Computed values

1. Sn4Cu2Pt [R-3m, No. 166]: r2SCAN meta-GGA real part of the dielectric function at 633 nm -11, imaginary permittivity ε″ at 633 nm 25